With r2SCAN, we obtain for D019 Co$_3$Pt (P6$_3$/mmc, No. 194) a density of 12.88 g/cc, an energy relative to the most stable decomposition products of -49 meV per atom, a crystal binding energy relative to isolated atoms of 5.08 eV atom⁻¹ and a density of states at the Fermi level of 0.49 per eV per atom.

Calculations on Cs$_3$CoCl$_5$ (I4/mcm, No. 140) with r2SCAN+U yield a ΔH$_f$ of -1.9 eV atom⁻¹.

With r2SCAN+U, we obtain for CuMnCrO$_4$ (P2/m, No. 10) a volume per atom of 12 Å^3/atom.

With r2SCAN, we obtain for Cs$_3$AuO (Pm$\bar{3}$m, No. 221) a ΔH$_f$ of -0.8 eV atom⁻¹.

Calculations on LiTl (Pm$\bar{3}$m, No. 221) with r2SCAN yield a shear modulus of 17.6 GPa and an E of 45 GPa.

In experiments on CuGaS2 (I-42d), the band gap is 2.33 eV and the density is 4.35 g/cm³ (gallite, calculated from X-ray cell). With HSE06, we obtain for chalcopyrite CuGaS2 (I-42d) a theoretical min. direct gap of 2.15 eV, a density of 4.33 g/cc and an energy relative to the most stable decomposition products of -103 meV per atom.

Calculations on ordered Sr$_{0.5}$Ca$_{1.5}$MgP$_2$ (P2$_1$, No. 4) with r2SCAN yield a ΔH$_f$ of -1.2 eV atom⁻¹.

With r2SCAN, we obtain for Fe$_6$ZnGa (Fm$\bar{3}$m, No. 225) a net magnetization of 1.9 μ_B/atom.

With HSE06+D3, we obtain for ordered CuHgSeI$_{0.5}$Br$_{0.5}$ (P2$_1$, No. 4) a theoretical min. direct gap of 1.81 eV, a density of 7.30 g/cc and an energy relative to the most stable decomposition products of 19 meV per atom.

With HSE06, we obtain for Tl$_2$MgSnTe$_4$ (I$\bar{4}$2m, No. 121) a theoretical min. direct gap of 1.14 eV, a density of 6.55 g/cc and an energy relative to the most stable decomposition products of -28 meV per atom.

Calculations on BiPdO$_2$Br (P4mm, No. 99) (no spin) with r2SCAN+rVV10 yield a volume per atom of 20 Å^3/atom.

With r2SCAN, we obtain for ordered KW$_{1.5}$Mo$_{1.5}$Se$_3$ (P$\bar{6}$, No. 174) a ΔH$_f$ of -0.7 eV atom⁻¹.

With r2SCAN, we obtain for CaIrSiO$_5$ (C2/c, No. 15) a volume per atom of 12 Å^3/atom.

Calculations on MnFeO$_2$ (P4/mmm, No. 123) with r2SCAN+U yield a net magnetization of 0.0 μ_B/atom.

Calculations on Cl4 Cs2 I2 Pd1 (#139) with HSE06 yield a ΔH$_f$ of -1.2 eV atom⁻¹.

With r2SCAN, we obtain for NiAsS (P213) (no spin) a ΔH$_f$ of -0.4 eV atom⁻¹.